At the TM level, the Pt2PdB(100) surface in Cmcm (8.4 Å thick) shows an electronic DOS in a window of about ±0.2 eV centered on the Fermi energy of 0.561 states/eV per atom.
At the DFT (PBEsol) level, the BaAuGa2(001) surface in Cmcm (14.4 Å thick) shows an electronic DOS in a window of about ±0.2 eV centered on the Fermi energy of 0.561 states/eV per atom.
According to r2SCAN meta-GGA, the (010) surface of Fe5PtPdNi3 in Amm2 (5.4 Å film) has an electronic DOS in a window of about ±0.2 eV centered on the Fermi energy of 0.820 states/eV per atom and a maximum local spin moment of 3.243 μB.
According to BEEF-vdW, the Sc2RuZn2(110) surface in I4/mmm (9.1 Å thick) has an electronic DOS in a window of about ±0.2 eV centered on the Fermi energy of 0.657 states/eV per atom.
At the DFT (PBEsol) level, V2MoAu in P4/nmm shows an electronic DOS in a window of about ±0.2 eV centered on the Fermi energy of 0.765 states/eV per atom, a shear modulus (VRH average) of 70.58 GPa, a Young's modulus E in the Hill approximation of 190.8 GPa, a C11 of 338.2 GPa, a C12 of 151.9 GPa and a C13 of 164.9 GPa.
According to HISS, TiTa2Ru5Al2 in P4/mmm has an electronic DOS in a window of about ±0.2 eV centered on the Fermi energy of 0.140 states/eV per atom.
According to SCAN+rVV10, PdNi2P in Cmcm has an electronic DOS in a window of about ±0.2 eV centered on the Fermi energy of 0.420 states/eV per atom.
At the r2SCAN+D3(BJ) level, PdNb2S4Se2 in C2/m shows an electronic DOS in a window of about ±0.2 eV centered on the Fermi energy of 0.163 states/eV per atom.
At the r2SCAN meta-GGA level, the Hf2N(10-10) surface in P-3m1 (11.1 Å thick) shows an electronic DOS in a window of about ±0.2 eV centered on the Fermi energy of 0.853 states/eV per atom.
According to HISS, the CaAg2GaS4(100) surface in I-42m (13.6 Å thick) has an electronic DOS in a window of about ±0.2 eV centered on the Fermi energy of 0.282 states/eV per atom.
According to r2SCAN+SOC, HfAu5 in Cmmm has an electronic DOS in a window of about ±0.2 eV centered on the Fermi energy of 0.426 states/eV per atom.
At the N12 level, the HfFeGe(001) surface in P4/nmm (12.4 Å thick) shows an electronic DOS in a window of about ±0.2 eV centered on the Fermi energy of 0.408 states/eV per atom.
At the DFT (PBEsol) level, a (10-10) film of YPt2Ga (about 11 Å thick (on the ordered crystal's own axes), with Pd for the outermost Pt) shows an electronic DOS in a window of about ±0.2 eV centered on the Fermi energy of 0.543 states/eV per atom.
At the r2SCAN meta-GGA level, a (11-20) slab of PdSe2 (thickness ~8 Å, Mo replacing the outermost Pd atoms) shows an electronic DOS in a window of about ±0.2 eV centered on the Fermi energy of 0.676 states/eV per atom.
According to SG4, ZrMo4 in I4/m has an electronic DOS in a window of about ±0.2 eV centered on the Fermi energy of 0.577 states/eV per atom.
At the r2SCAN meta-GGA level, the (100) surface of Pd4Au7 in P-1 (9.6 Å film) shows an electronic DOS in a window of about ±0.2 eV centered on the Fermi energy of 0.421 states/eV per atom.